DFT results

| Formula | Space group | System | Method | Result | lab value |
|---|---|---|---|---|---|
| L12 trinickel silicide | - | on the lattice of Ni3Ge | CHGNet 0.3.0 (machine-learned potential) | shear modulus (VRH average) 22.51 GPa; VRH-averaged elastic modulus E 64.31 GPa; elastic constant C11 165.2 GPa; elastic constant C12 141.8 GPa; elastic constant C44 34.79 GPa; Hill-averaged Poisson ratio 0.428 | unstrained Ni3Si (Pm-3m): Young's modulus = 139.3 GPa |
| orthorhombic HfZr3O8 | Cmmm | - | r2SCAN | enthalpy of formation -3.8 eV per atom | - |
| hexagonal MoReTe4 | P-6m2 | - | rev-vdW-DF2 | enthalpy of formation 0.0 eV per atom | - |
| BaSi2 | P6/mmm | +1% uniaxial strain along [1-100], other dimensions held | PBEsol | theoretical E_gap 0.0 eV | unstrained BaSi2 (orthorhombic): band gap = 1.3 eV (polycrystal, resistivity vs temperature) |